Computed values

Task: estimate the r2SCAN+rVV10 result for the etch step HCl(g) → Cl (on 1 In) + H (on 1 O) (HCl splitting its H-Cl bond, starting over In and O) on hydroxylated bixbyite In2O3(111), with 3.4 bridging OH per nm² (1.78 nm² cell) (remark: charges from the smooth valence density).
Answer: total Bader charge of the atoms that came from the gas (with the products adsorbed) -0.03 e

Task: estimate the r2SCAN+rVV10 result for the etch step (*O)2TiF2 + HCl(g) → (*O)TiClF2 + *OH (HCl breaking the Ti-O back bond; once the site has reacted with 1 HF; Ti in place of the reacting Si atom; the site also has a dative bond to *OH) on α-cristobalite SiO2(101) at a single-silanol coverage of 4.9 groups/nm² (1.63 nm² cell) (remark: charges from the smooth valence density).
Answer: total Bader charge of the atoms that came from the gas (with the products adsorbed) 0.14 e

Q: What does r2SCAN+rVV10 give for the etch step (*N)2(*NH)SiF + H2O(g) → (*N)(*NH)SiF(OH) + *NH (H2O breaking the Si-N back bond (to *N)) on β-Si3N4(0001) with 6.0 OH and 6.0 NH per nm² (1.50 nm² cell) (remark: the surface is metastable, as it has a lower form; charges from the smooth valence density)?
A: The total Bader charge of the atoms that came from the gas (with the products adsorbed) is -0.34 e.

Task: estimate the r2SCAN+rVV10 result for the etch step *AlF + HF(g) → *AlF-F + H (on 1 N) (HF splitting its H-F bond) on AlN(10-10) with each surface Al terminated by one F and each surface N by one H (0.93 nm² cell) (remark: the saddle covers only a later part of the step; charges from the smooth valence density).
Answer: total Bader charge of the atoms that came from the gas (at the transition state) -0.14 e

Task: estimate the r2SCAN+rVV10 result for the etch step PF3(g) → F (on 1 Al) + PF2 (on 1 Al and 1 O) (PF3 breaking its P-F bond) on clean alpha-Al2O3 (0001) (1.37 nm² cell) (remark: charges from the smooth valence density).
Answer: total Bader charge of the atoms that came from the gas (at the transition state) -0.20 e and total Bader charge of the atoms that came from the gas (with the products adsorbed) -0.16 e

Q: What does r2SCAN+rVV10 give for the reaction SiH2Cl2 → SiH2Cl* + Cl* (dissociative adsorption) on unpassivated a-InGaZnO4 surface (1.16 nm² cell) (remark: one patch of a glass that a learned potential made; charges from the smooth valence density)?
A: The total Bader charge of the atoms that came from the gas (with the products adsorbed) is 0.24 e.

Q: What does r2SCAN+rVV10 give for the etch step HBr(g) → Br (on 1 Cu) + H (on 1 O) (HBr splitting its H-Br bond, starting over Cu and O) on clean (111) facet of Cu2O (1.24 nm² cell) (remark: the surface is metastable, as it has a lower form; charges from the smooth valence density)?
A: The total Bader charge of the atoms that came from the gas (with the products adsorbed) is 0.15 e.

Task: estimate the r2SCAN+rVV10 result for the etch step Cl2(g) → Cl (on 1 O) + Cl (on 3 Y) (Cl2 breaking its Cl-Cl bond) on bixbyite-structured Y2O3 (111) surface without adsorbates (1.94 nm² cell) (remark: charges from the smooth valence density).
Answer: total Bader charge of the atoms that came from the gas (with the products adsorbed) -0.72 e

Q: What does r2SCAN+rVV10 give for the etch step (*C)3Si(OH) + H2O(g) → (*C)2Si(OH)2 + *CH (H2O breaking the Si-C back bond) on (0001)-oriented 4H-SiC whose topmost Si atoms each carry one OH (0.98 nm² cell) (remark: on the hexagonally stacked one of this polytype's two terraces; charges from the smooth valence density)?
A: The total Bader charge of the atoms that came from the gas (with the products adsorbed) is -0.89 e.

Q: What does r2SCAN+rVV10 give for the etch step PF3(g) → F (on 1 Zr) + PF2 (on 1 O and 2 Zr) (PF3 breaking its P-F bond) on ZrO2(-111) (monoclinic, clean surface) (1.33 nm² cell) (remark: charges from the smooth valence density)?
A: The total Bader charge of the atoms that came from the gas (with the products adsorbed) is -0.02 e.

Q: What does r2SCAN+rVV10 give for the etch step *NH + HBr(g) → Br (on 1 Ga) + *NH-H (HBr splitting its H-Br bond) on GaN(10-10), with one F on each top Ga and one H on each top N (0.99 nm² cell) (remark: charges from the smooth valence density)?
A: The total Bader charge of the atoms that came from the gas (at the transition state) is -0.07 e and the total Bader charge of the atoms that came from the gas (with the products adsorbed) is -0.02 e.

Q: What does r2SCAN+rVV10 give for the etch step CHF3(g) → CF2 (near the surface, with no covalent bond to it) + F (on 1 Sn) + H (on 1 O) (CHF3 breaking its C-F bond) on rutile-structured SnO2 (110) surface without adsorbates (1.29 nm² cell) (remark: sensitive to the slab's thickness; the product is barely a minimum; charges from the smooth valence density)?
A: The total Bader charge of the atoms that came from the gas (with the products adsorbed) is -0.01 e.

Task: estimate the r2SCAN+rVV10 result for the etch step COF2(g) → COF (on 1 O and 1 Zn) + F (on 2 Zn) (COF2 breaking its C-F bond) on clean wurtzite ZnO(10-10) surface (1.34 nm² cell) (remark: the saddle covers only a later part of the step; charges from the smooth valence density).
Answer: total Bader charge of the atoms that came from the gas (at the transition state) -0.24 e

Q: What does r2SCAN+rVV10 give for the reaction SiMe3(NMe2) → SiMe3* + NMe2* (dissociative adsorption) on bare amorphous HfO2 (1.19 nm² cell) (remark: one patch of a glass that a learned potential made; charges from the smooth valence density)?
A: The total Bader charge of the atoms that came from the gas (with the products adsorbed) is 0.28 e.

Task: estimate the r2SCAN+rVV10 result for the reaction H2S(g) → SH* + H* (dissociative adsorption; SH goes to the In atom and H to the P atom) at two bonded surface atoms (bare In and bare P) on bare InP (110) surface (1.47 nm² cell) (remark: charges from the smooth valence density).
Answer: total Bader charge of the atoms that came from the gas (at the transition state) -0.24 e and total Bader charge of the atoms that came from the gas (with the products adsorbed) -0.90 e